Within DFT (r2SCAN), the (103) facet of Ru2 Si2 Sm1 (P4/nmm) is found to have a surface energy of 1.52 J/m².
The (312) facet of Mo6 P1 Zn1 (Pm3̄) was studied in DFT (r2SCAN), where its surface energy equals 2.74 J/m².
Within r2SCAN+rVV10, the (112) facet of Cd6 Ge1 Te8 (Imm2) is found to have a surface energy of 0.38 J/m².
Within DFT (r2SCAN), the (100) surface of PtHg2 (P4/mmm) (another cut) is found to have a surface energy of 0.66 J/m².